With r²SCAN, we obtain for IrMgAgF$_6$ (space group #163) (at T = 300 K) a cubic forces at classical thermal displacements percent of harmonic of 19, a four phonon percent of heat carrying phonons scattering of 15 and a tunnelling percent of conductivity of 13.
With r²SCAN, we obtain for BeCdSi2P4 (space group I-4) (at 300 K) a cubic forces at classical thermal displacements percent of harmonic of 15, a four phonon percent of heat carrying phonons scattering of 6 and a tunnelling percent of conductivity of 0.00.